At the harmonic transition-state theory on r2SCAN+rVV10//rev-vdW-DF2 level, the dissociation of adsorbed SiF3 into adsorbed SiF2 and F on the Si/Ti-terminated Ti5Si3(0001) surface (remark: the same calculation in rev-vdW-DF2 missed its lab check on barriers; run without spin, with rev-vdW-DF2's change with spin added; the program warned about an electronic state) shows a log10 of the forward rate constant in s⁻¹ (200 °C) of 0.1, a log10 of the forward rate constant in s⁻¹ (300 °C) of 2.5, a log10 of the forward rate constant in s⁻¹ (400 °C) of 4.1 and a log10 of the backward rate constant in s⁻¹ (300 °C, per site at unit coverages) of -4.5.
According to harmonic transition-state theory on optB88-vdW//rev-vdW-DF2, the reaction RuCp(CO)2* → Ru(CO)2* + (Cp)* on Ru(10-11) (remark: the same calculation in rev-vdW-DF2 missed its lab check on barriers; a much lower path may exist; DFT didn't follow the whole path) has a log10 of the forward rate constant in s⁻¹ (200 °C) of -1.0, a log10 of the forward rate constant in s⁻¹ (300 °C) of 1.5, a log10 of the forward rate constant in s⁻¹ (400 °C) of 3.2 and a log10 of the backward rate constant in s⁻¹ (300 °C, per site at unit coverages) of -2.3.
At the harmonic transition-state theory on optB88-vdW//rev-vdW-DF2 level, the reaction (EtCp)* + O* → cyclo[C(CHCH3)CHCHCHCH]* + OH* on Rh(100) (remark: the same calculation in rev-vdW-DF2 missed its lab check on barriers; a lower path, on which other bonds change too, may exist) shows a log10 of the forward rate constant in s⁻¹ (200 °C, per site at unit coverages) of 4.3, a log10 of the forward rate constant in s⁻¹ (300 °C, per site at unit coverages) of 5.6, a log10 of the forward rate constant in s⁻¹ (400 °C, per site at unit coverages) of 6.6 and a log10 of the backward rate constant in s⁻¹ (300 °C, per site at unit coverages) of 2.4.
At the harmonic transition-state theory on optB88-vdW//rev-vdW-DF2 level, the reaction Ti(N(CH3)2)2Cl2* → Ti(N(CH3)2)2Cl* + Cl* on Si-terminated C54-TiSi2(111) precovered with 7.3 CH3 per nm² (1.36 nm² cell) (remark: the same calculation in rev-vdW-DF2 missed its lab check on clean surfaces' barriers; the surface itself rearranges; the layer rearranges into a lower form than its reference; an adsorbed state may be short-lived; the layer has a lower arrangement that the search missed; counts from the reactant's rearranged layer; the top may be too high, as its layer is in a higher form than the reactant's; may include a further rebuilding of the surface; may be too fast, as any rise to the separated fragments isn't counted) shows a log10 of the forward rate constant in s⁻¹ (200 °C) of -2.9, a log10 of the forward rate constant in s⁻¹ (300 °C) of -0.5 and a log10 of the forward rate constant in s⁻¹ (400 °C) of 1.3.
According to harmonic transition-state theory on optB88-vdW//rev-vdW-DF2, the reaction Ni(iPr-amd)2* → Ni(iPr-amd)* + iPr-amd* on Ni/Si-terminated NiSi(111) precovered with 1.3 N(CH3)2 per nm² (1.54 nm² cell, iPr-amd: N,N'-diisopropylacetamidinate) (remark: the same calculation in rev-vdW-DF2 missed its lab check on clean surfaces' barriers; the layer rearranges into a higher form than its reference, and a lower one may exist; the surface itself rearranges; DFT didn't follow the whole path; may be too fast, as any rise to the separated fragments isn't counted) has a log10 of the forward rate constant in s⁻¹ (200 °C) of 5.6, a log10 of the forward rate constant in s⁻¹ (300 °C) of 6.7 and a log10 of the forward rate constant in s⁻¹ (400 °C) of 7.5.
At the harmonic transition-state theory on RPBE//rev-vdW-DF2 level, the reaction NH3* → NH2* + H* on Ir(111) precovered with 7.8 Cl per nm² (1.03 nm² cell) (remark: the layer rearranges into a higher form than its reference, and a lower one may exist; the search may have missed a lower arrangement of the layer) shows a log10 of the forward rate constant in s⁻¹ (200 °C) of -7.1, a log10 of the forward rate constant in s⁻¹ (300 °C) of -3.5, a log10 of the forward rate constant in s⁻¹ (400 °C) of -0.9, a log10 of the backward rate constant in s⁻¹ (300 °C, per site at unit coverages) of 9.6 and a log10 of the reaction probability per collision from the gas (300 °C, if the layer doesn't block it) of -13.7.
At the harmonic transition-state theory on rev-vdW-DF2 level, the reaction Mo(C6H6)2* + O* → Mo(cyclo[CCHCHCHCHCH])(C6H6)* + OH* on Mo(111) (remark: this method missed its lab check on barriers) shows a log10 of the forward rate constant in s⁻¹ (200 °C, per site at unit coverages) of 4.8, a log10 of the forward rate constant in s⁻¹ (300 °C, per site at unit coverages) of 6.2 and a log10 of the forward rate constant in s⁻¹ (400 °C, per site at unit coverages) of 7.2.
At the harmonic transition-state theory on r2SCAN+rVV10//rev-vdW-DF2 level, CCHCHCHC(ads) → CHCHCHC(ads) + C(ads) on the mixed Al/Cu-terminated θ-CuAl2(101) surface (remark: the same calculation in rev-vdW-DF2 missed its lab check on barriers; the surface itself rearranges) shows a log10 of the forward rate constant in s⁻¹ (200 °C) of -1.5, a log10 of the forward rate constant in s⁻¹ (300 °C) of 1.1, a log10 of the forward rate constant in s⁻¹ (400 °C) of 2.9 and a log10 of the backward rate constant in s⁻¹ (300 °C, per site at unit coverages) of 6.5.
According to harmonic transition-state theory on optB88-vdW//rev-vdW-DF2, the reaction Ru(tmm)(CO)3* → Ru(CO)3* + tmm* on Al/Ru-terminated RuAl(110) (tmm: trimethylenemethane) (remark: the same calculation in rev-vdW-DF2 missed its lab check on barriers; a pose with a barely broken bond is lower; DFT didn't follow the whole path) has a log10 of the forward rate constant in s⁻¹ (200 °C) of 10.6, a log10 of the forward rate constant in s⁻¹ (300 °C) of 10.9 and a log10 of the forward rate constant in s⁻¹ (400 °C) of 11.2.
According to harmonic transition-state theory on optB88-vdW//rev-vdW-DF2, the reaction Hf(N(CH3)2)CpN* + H* → HfCpN* + HN(CH3)2* on Hf/N-terminated HfN(100) (remark: the same calculation in rev-vdW-DF2 missed its lab check on barriers; the saddle is only one stage's, and another may be higher; DFT didn't follow the whole path) has a log10 of the forward rate constant in s⁻¹ (200 °C, per site at unit coverages) of -11.4, a log10 of the forward rate constant in s⁻¹ (300 °C, per site at unit coverages) of -7.0, a log10 of the forward rate constant in s⁻¹ (400 °C, per site at unit coverages) of -3.8 and a log10 of the backward rate constant in s⁻¹ (300 °C, per site at unit coverages) of 6.8.
At the harmonic transition-state theory on RPBE//rev-vdW-DF2 level, dissociation of adsorbed Si2Cl6 into 2 SiCl3* on Si-terminated Mo3Si(110) precovered with 3.0 N(CH3)2 nm⁻² (1.35 nm² cell) (remark: the layer rearranges into a higher form than its reference, and a lower one may exist; no saddle was found on the path; may be too fast, as any rise to the separated fragments isn't counted; the reactant is unbound in this method, so this means little) shows a log10 of the forward rate constant in s⁻¹ (200 °C) of -21.8, a log10 of the forward rate constant in s⁻¹ (300 °C) of -15.8 and a log10 of the forward rate constant in s⁻¹ (400 °C) of -11.5.